Task: estimate the r2SCAN+rVV10 result for (C2H5N4)(NO3) [#9].
Answer: gap slope with pressure -43.8 meV/GPa, theoretical gap slope with log volume 0.76 eV, theoretical least direct gap slope with log volume 0.51 eV and hydrostatic bulk modulus 17.3 GPa

Task: estimate the r2SCAN+rVV10 result for NaAcSe2 [#141].
Answer: distance to the next valence band 0.00 eV